DFT results

| crystal | space group | method | result |
|---|---|---|---|
| Cs₂CuGaCl₆ | Imm2, orthorhombic | HSE06 hybrid DFT | calculated minimum direct energy gap 2.25 eV |
| LiAlS2 | Pmc21 | r2SCANh | calculated minimum direct energy gap 4.54 eV; mass per unit volume 2.07 g/cm³; energy above the convex hull of competing phases 12 meV per atom |
| K₃CrO₈ | I4̄2m, tetragonal | GGA-PBE | calculated minimum direct energy gap 1.84 eV |
| Ra₂LaBiO₆ | P4/mnc, tetragonal | HSE06 hybrid DFT | calculated minimum direct energy gap 3.81 eV |
| CsSiCl₃ | R3m, rhombohedral | HSE06 hybrid DFT | calculated minimum direct energy gap 3.29 eV |
| ilmenite-type NaMgCl₃ | - | HSE06 hybrid DFT | calculated minimum direct energy gap 6.78 eV |
| BaGe₂Se₂S₃ | C2, monoclinic | r2SCANh | calculated minimum direct energy gap 3.19 eV; mass per unit volume 4.11 g/cm³ |
| K₃Au₃Sb₂ | R3̄m, rhombohedral | r2SCAN+rVV10 | calculated minimum direct energy gap 1.12 eV |
| Cs₂LuAlO₄ | I4̄, tetragonal | HSE06 hybrid DFT | calculated minimum direct energy gap 5.05 eV |
| LuYI₃Cl₃ | C2, monoclinic | HSE06 hybrid DFT | calculated minimum direct energy gap 4.22 eV |
| Hg4CdS5 | P3221 | r2SCAN meta-GGA | calculated minimum direct energy gap 1.74 eV |
| ScTi₃O₆ | I2₁3, cubic | r2SCAN+U+rVV10 | calculated minimum direct energy gap 0.90 eV |
| Na₃In₂RhS₆ | C2/m, monoclinic | r2SCANh | calculated minimum direct energy gap 2.81 eV; mass per unit volume 4.16 g/cm³; energy above the convex hull of competing phases 5 meV per atom |
| half-Heusler TiPdSn | F-43m | r2SCAN meta-GGA | calculated minimum direct energy gap 1.29 eV |
| Na₃AgO | Pm3̄m, cubic | HSE06 hybrid DFT | calculated minimum direct energy gap 1.17 eV |
| Sr₃PBr₃ | Pm3̄m, cubic | HSE06 hybrid DFT | calculated minimum direct energy gap 2.28 eV |